wurtzite gallium nitride, Ga_N center, charge +2, spin 1, about C3v symmetry, nucleus: Ga with 3 N at 1.90 to 1.92 Å and 1 Ga at 2.37 Å, 2.37 Å from the atom with the most spin, mean of 3 alike | DD-PBE0 on HSE06 geometries (remark: the isotropic part lacks core polarization) | isotropic hyperfine parameter a(⁶⁹Ga): 111 MHz | ⁶⁹Ga anisotropic hyperfine parameter b (A∥ = a + 2b): 32.1 MHz
β-gallium oxide in C2/m, No. 12, Ni_Ga center, charge 0, spin 1/2, on the Ga site with 6 O at a mean 2.00 Å, about C1 symmetry, nucleus: Ga with 6 O at 1.90 to 2.12 Å, 3.04 Å from the atom with the most spin | r2SCAN on HSE06 geometries (remark: the isotropic part lacks core polarization; in a test radical the isotropic part was over 25% off the all-electron value) | isotropic hyperfine parameter a(⁶⁹Ga): -14.3 MHz | ⁶⁹Ga anisotropic hyperfine parameter b (A∥ = a + 2b): -0.66 MHz